Calculated properties

PBEsol+D3(BJ) run on InSb₃SSe₅ (#8) (remark: doubtful: it includes the strain energy of another functional's geometry) finished: formation energy from the elements = -0.32 eV per atom
r2SCAN meta-GGA run on intermetallic Ca₃ZnAl₃Cd₂ (#189) finished: density of states N(E) averaged over approximately EF ± 0.2 eV = 0.370 states/eV per atom
DFT (PBEsol) run on lanthanum scandium tantalum oxide (LaScTa₂O₈) (#5), biaxially strained by -2% in the (100) plane finished: static dielectric constant = 28.9
PET-OMAD-S (machine-learned potential) run on PbSi3Ge4 (R3m) finished: lowest q = 0 optical phonon frequency ν_opt (minus sign if imaginary) = 29.99 cm⁻¹
DD-r2SCANH run on rubidium silver fluoride (Rb₂AgF₃) (#71) finished: calculated energy band gap = 6.83 eV
r2SCAN meta-GGA run on In₄GeBi₂S (#121) finished: calculated energy band gap = 0.00 eV
PBEsol+D3(BJ) run on Cs₂Ca₂AsP (#99) finished: formation energy from the elements = -0.90 eV per atom
vdW-DF2 run on Cs3SO4H (P-43m), on the lattice of Cs3SO4F finished: calculated minimum direct band gap = 3.128 eV
PET-MAD-S 1.6 (machine-learned potential) run on barium tin telluride (BaSn₃Te₄) (#65) finished: bulk modulus = 37 GPa
HSE06 hybrid DFT run on iron platinum fluoride (FePtF₆) (#148), lattice fixed to that of CuPtF₆ finished: calculated energy band gap = 0.00 eV
HSE06 hybrid DFT run on aluminum thallium antimonide (AlTlSb₂) (#122), lattice fixed to that of AlTlBi₂ finished: calculated energy band gap = 0.00 eV
vdW-DF run on intermetallic TiMnPb (#194) (remark: doubtful: it includes the strain energy of another functional's geometry) finished: formation energy from the elements = 0.19 eV per atom